[DFT (r2SCAN)] MnMgSb (P4/nmm): magnitude of the spin contribution to the manganese magnetic moment in the presence of SOC = 3.73 μB
[DFT (r2SCAN)] IrNi4La2Ge3 (P-4m2): magnitude of the spin contribution to the iridium magnetic moment in the presence of SOC = 0.30 μB, total spin mag. moment incl. SO coupling = 0.82 μB per formula unit
[DFT (r2SCAN)] NbWCr2 (Fm-3m): magnitude of the spin contribution to the niobium magnetic moment in the presence of SOC = 0.21 μB, magnitude of the spin contribution to the tungsten magnetic moment in the presence of SOC = 0.26 μB, magnitude of the spin contribution to the chromium magnetic moment in the presence of SOC = 0.60 μB, total spin mag. moment incl. SO coupling = 0.62 μB per formula unit
[r²SCAN+rVV10] Tl3NpBr7 (Cm): magnitude of the spin contribution to the neptunium magnetic moment in the presence of SOC = 2.83 μB, total spin mag. moment incl. SO coupling = 2.88 μB per formula unit
[r²SCAN+rVV10] URbTeSe (R3m): magnitude of the spin contribution to the uranium magnetic moment in the presence of SOC = 2.57 μB, total spin mag. moment incl. SO coupling = 2.89 μB per formula unit
[r²SCAN+rVV10] FeOTe (Pmma): magnitude of the spin contribution to the iron magnetic moment in the presence of SOC = 3.39 μB
[DFT (r2SCAN)] SnCoRh2 (I4/mmm): magnitude of the spin contribution to the rhodium magnetic moment in the presence of SOC = 0.38 μB, magnitude of the spin contribution to the cobalt magnetic moment in the presence of SOC = 2.12 μB, total spin mag. moment incl. SO coupling = 2.74 μB per formula unit
[DFT (r2SCAN)] Fe4Rh2Ir3 (C2/m): magnitude of the spin contribution to the iron magnetic moment in the presence of SOC = 3.14 μB
[r²SCAN+U+rVV10] Mn2CaRbI8 (P-3): magnitude of the spin contribution to the manganese magnetic moment in the presence of SOC = 4.43 μB, total spin mag. moment incl. SO coupling = 9.10 μB per formula unit
[DFT (r2SCAN)] IrAgAsO6 (P-31c): magnitude of the spin contribution to the iridium magnetic moment in the presence of SOC = 0.56 μB
[DFT (r2SCAN)] CuAgSbS4 (Imma): magnitude of the spin contribution to the copper magnetic moment in the presence of SOC = 0.31 μB
[DFT (r2SCAN)] Zn2AuGd (Cmcm): magnitude of the spin contribution to the gadolinium magnetic moment in the presence of SOC = 7.12 μB, total spin mag. moment incl. SO coupling = 7.52 μB per formula unit
[DFT (r2SCAN)] Ir6RuFe (P4/mmm): magnitude of the spin contribution to the iron magnetic moment in the presence of SOC = 3.28 μB
[DFT (r2SCAN)] CrSb2F (I4/mmm): magnitude of the spin contribution to the chromium magnetic moment in the presence of SOC = 3.57 μB
[DFT (r2SCAN)] CrHf3B7 (Cmcm): magnitude of the spin contribution to the chromium magnetic moment in the presence of SOC = 1.01 μB
[r²SCAN+U] Pb2CrUO6 (C2/m): magnitude of the spin contribution to the chromium magnetic moment in the presence of SOC = 2.44 μB, magnitude of the spin contribution to the uranium magnetic moment in the presence of SOC = 0.78 μB
[DFT (r2SCAN)] Pa2MnCuO8 (P1): magnitude of the spin contribution to the copper magnetic moment in the presence of SOC = 0.66 μB, magnitude of the spin contribution to the manganese magnetic moment in the presence of SOC = 2.51 μB
[DFT (r2SCAN)] La2NiIr4Ga3 (P-4m2): magnitude of the spin contribution to the nickel magnetic moment in the presence of SOC = 0.74 μB, total spin mag. moment incl. SO coupling = 1.03 μB per formula unit
[r²SCAN+rVV10] IrAgCl6 (C2): magnitude of the spin contribution to the silver magnetic moment in the presence of SOC = 0.33 μB, magnitude of the spin contribution to the iridium magnetic moment in the presence of SOC = 0.40 μB
[r²SCAN+rVV10] ZrPu2Tl3S6 (C2/m): magnitude of the spin contribution to the plutonium magnetic moment in the presence of SOC = 4.66 μB, magnitude of the spin contribution to the zirconium magnetic moment in the presence of SOC = 0.20 μB, total spin mag. moment incl. SO coupling = 10.64 μB per formula unit
[DFT (r2SCAN)] Pt2K3O4 (Cmcm): magnitude of the spin contribution to the platinum magnetic moment in the presence of SOC = 0.18 μB, total spin mag. moment incl. SO coupling = 0.88 μB per formula unit
[DFT (r2SCAN)] AuNi4 (I4/m): magnitude of the spin contribution to the nickel magnetic moment in the presence of SOC = 0.77 μB, total spin mag. moment incl. SO coupling = 2.87 μB per formula unit
[DFT (r2SCAN)] NpRb3F8 (I4/mmm): magnitude of the spin contribution to the neptunium magnetic moment in the presence of SOC = 1.68 μB, total spin mag. moment incl. SO coupling = 1.88 μB per formula unit
[r²SCAN+U] NpInNaBr6 (P-31c): magnitude of the spin contribution to the neptunium magnetic moment in the presence of SOC = 2.86 μB